Q: What does r2SCAN ΔSCF give for an O atom (of a hydroxyl; neighbours In at 2.14 Å (which has 6 O), In at 2.17 Å (5 O); H at 0.967 Å; 0.97 Å from the defect) at interstitial H (charge +1; as a hydroxyl; nearest metals In at 2.6 Å, In at 2.7 Å, Ga at 3.0 Å, Ga at 3.1 Å and Zn at 3.1 Å) in amorphous InGaZnO4 of low density (5.24 g/cm³) (remark: a learned potential made the glass; without the cell's charged background, about 0.2 eV higher per unit of positive charge)?
A: The oxygen 1s core-level binding energy minus its mean value in the film without defects is 1.17 eV.

Task: estimate the ωB97X-D3(BJ) result for gaseous InH2(SiMe3)⁺ (doublet, in loosely held pieces, cation of: dihydrido(trimethylsilyl)indium).
Answer: charge on the In atom from Hirshfeld population analysis (HPA) 0.56 e and Hirshfeld ρ_s(In) 0.53

Task: estimate the r2SCAN+rVV10 result for the reaction O-Mo(NtBu)2(NMe2)* + H2O → O-Mo(NtBu)2(OH)* + HNMe2 (co-reactant's ligand exchange; following O-H* + Mo(NtBu)2(NMe2)2 → O-Mo(NtBu)2(NMe2)* + HNMe2; the grafted Mo is bonded to one O of the surface) on α-cristobalite SiO2(101) surface with a single-silanol density of 4.9 nm⁻² (1.63 nm² supercell) (remark: this method missed its lab check on barriers).
Answer: ΔE‡ (from the adsorbed state) 0.44 eV, ΔE‡ measured from the infinitely separated reactants -0.31 eV, reverse barrier from the adsorbed products 0.51 eV and overall energy barrier including desorption (largest rise from any state to a later one) 0.85 eV

Q: What does r2SCAN+rVV10//rev-vdW-DF2 give for B2 ScAl (Pm-3m, cubic) (remark: counts from a magnetic state of an element, which rev-vdW-DF2 finds nonmagnetic)?
A: The formation energy from the elements is -0.49 eV per atom.

Task: estimate the r2SCAN on r2SCAN+rVV10 geometries result for one H2 molecule in hydrogenated amorphous silicon carbide (a-SiC:H, 42 at.% H, Si40C44H60 cell) (one supercell's bottleneck, ring window of 12 Si + 12 C atoms, centered 1.54 Å from the nearest atom of the guest-free host, minimum contact distance d(H–H) = 1.50 Å) (remark: not checked against measurements; the glass is a bond-switching model).
Answer: energy barrier for permeation from the gas phase to the highest saddle point on the most favourable path through the glass 0.93 eV and percolation barrier for diffusion through the glass, measured from the deepest site 0.85 eV

Task: estimate the rev-vdW-DF2//r2SCAN+rVV10 result for AlCl3 adsorbed on graphite(0001) (adsorbed without dissociation, 0.77/nm²) (remark: not checked against measurements).
Answer: binding energy relative to ½ Al2Cl6 (negative = more stable than ½ Al2Cl6) 0.11 eV

Task: estimate the rev-vdW-DF2 result for Y_S in free-standing monolayer 2H-WS2.
Answer: charge state with the lowest formation energy at midgap E_F 0.00 e

Task: estimate the DD-r2SCAN result for Nb on Hf's site next to a vacancy of O in monoclinic HfO2 (P21/c) (on the O site with 4 Hf neighbours at a mean 2.20 Å, net spin 1 μB at charge 0 and 2 μB at charge -1) (remark: such values missed their lab check).
Answer: reorganisation energy λ for q = 0, starting at the q = -1 equilibrium geometry 0.84 eV, Huang–Rhys factor in charge state 0, starting from the geometry of charge state -1 16, effective phonon frequency ħΩ for charge state 0 in the 0/-1 configuration coordinate diagram 44 meV, reorganisation energy λ for q = -1, starting at the q = 0 equilibrium geometry 0.81 eV, Huang–Rhys factor in charge state -1, starting from the geometry of charge state 0 16 and effective phonon frequency ħΩ for charge state -1 in the 0/-1 configuration coordinate diagram 42 meV